{"compound": "bare W(110) slab", "system": "reaction [S]* + Ta(NMe2)5 → NMe2* + [S]Ta(NMe2)4* (Ta(NMe2)5 = pentakis(dimethylamido)tantalum) at a full inhibitor layer of butanethiol (bound by BuSH → C4H9* + S* + ½ H2; 2.7 per nm²), less one molecule per cell,, 1.48 nm² surface unit cell", "method": "optB88-vdW//r²SCAN+rVV10", "remark": "not checked against measurements; from a constrained structure, not a true saddle", "transition-state level, with the zero of energy at the separated reactants [eV]": -0.44, "activation barrier from the adsorbed state [eV]": 1.01}